compound & system & method & remark & result \\
\hline
the gas-phase dissociative ionization e⁻ + Si2H5(NiPr2) → SiH2(NiPr2)⁺ + SiH3 + 2 e⁻ & parent molecule: (diisopropylamino)disilane & CCSD(T)//ωB97X-D3(BJ) & not checked against measurements & thermodynamic threshold energy at 0 K 9.09 eV \\
Si2H6 adsorbed on amorphous SiO2 with 4.1 OH per nm² & coverage 0.69 per nm², intact & RPBE-D3//r2SCAN+rVV10 & the same calculation in r2SCAN+rVV10 missed its lab check; one small patch, and a learned potential made the glass; the surface is metastable, as it has a lower form & adsorbate binding energy E$_b$ (more negative = stronger binding) -0.51 eV \\
low-density amorphous structure of InGaZnO$_4$ at 4.75 grams per cubic centimetre & O atom (neighbours Zn at 1.90 Å (which has 4 O), In at 2.07 Å (4 O), In at 2.15 Å (5 O); 2.91 Å from the defect) at an O vacancy holding two H (charge 0; as two H on metals; the missing O was bonded to 2 In and 1 Ga; nearest metals Ga at 1.9 Å, In at 2.3 Å, In at 2.3 Å, In at 3.5 Å and Zn at 4.0 Å) & LAK on r2SCAN geometries & such values missed their lab check; a learned potential made the glass & ¹⁷O C_Q 4.26 MHz; asymmetry η$_Q$ of the quadrupole coupling tensor 0.88 \\
perovskite-type PbTiO$_3$ & (001) film at -1% biaxial strain, space group Cm & PBEsol & not checked against measurements; functionals give different space groups & deformation energy vs. the unstressed lattice 28.0 meV per formula unit; average biaxial stress (+ tensile, − compressive) 0.9 GPa \\
Al(CH$_3$CH(CH$_2$)CH$_3$)Cl* → AlCl* + CH$_3$CH(CH$_2$)CH$_3$* on the Al-terminated γ-TiAl(110) surface & - & harmonic transition-state theory on RPBE//rev-vdW-DF2 & - & log10 k$_{fwd}$ (s⁻¹) at 200 °C 7.8; log10 k$_{fwd}$ (s⁻¹) at 300 °C 8.6; log10 k$_{fwd}$ (s⁻¹) at 400 °C 9.1; log10 of the reverse rate coefficient in s⁻¹ per surface site at 300 °C, for unit coverages of the reacting species 10.1 \\
amorphous Ta$_2$O$_5$ with 4.7 OH per 100 Å² of surface & reaction O-[C3H9Si]* + MoO2Cl2 → O-MoOCl2(O[C3H9Si])* at a full inhibitor layer of (dimethylamino)trimethylsilane (bound by SiMe3(NMe2) + H* → SiC3H9* + C2H7N; 3.9 per nm²), 1.27 nm² cell, gas at 10 Pa & transition-state theory on rev-vdW-DF2//r2SCAN+rVV10 & not checked against measurements; one patch of a glass that a learned potential made; the slab has a lower form; with estimated vibrations & Arrhenius activation energy at 400 °C, relative to the adsorbed state 2.36 eV; log10 of the forward rate constant from the adsorbed state (s⁻¹) at 400 °C -6.9; log10 of the reverse rate constant in s⁻¹ at 400 °C 1.6; log10 of the site-normalized forward reaction rate in s⁻¹ at 400 °C, treating the reaction as irreversible -17.6 \\
scission of surface-bound CCHCHCC into surface-bound CCHCHC and a carbon adatom on Ru(10-11) & - & harmonic transition-state theory on rev-vdW-DF2 & this method missed its lab check on barriers & log10 k$_{fwd}$ (s⁻¹) at 200 °C 5.2; log10 k$_{fwd}$ (s⁻¹) at 300 °C 6.5; log10 k$_{fwd}$ (s⁻¹) at 400 °C 7.5; log10 of the reverse rate coefficient in s⁻¹ per surface site at 300 °C, for unit coverages of the reacting species -3.6 \\
bare CoSi2(111), ending in a Si-Co-Si trilayer & N atom (in C6H18N3Si; bonded to 2 C and Si) of reacted SiH(NMe2)3 (split into C6H18N3Si (on Co and Si) and H (on Co)), coverage 0.91 per nm² & r2SCAN on r2SCAN+rVV10 geometries & other products may be lower; the hole is probably overscreened in this small cell & net Bader charge of the core-ionized nitrogen atom, core-hole charge included -1.32 e; screening electrons gained by the adsorbate with the core hole (Bader count, which overstates charge transfer) 0.57 \\